hybrid DFT (HSE06) gives oxygen migration along O–Si⁴⁺–O in amorphous SiO2 (model B, site 27, Si–O–Si angles of 128° and 129°) a ΔE of the hop of 0.0261 eV and an energy barrier for the hop of 1.62 eV.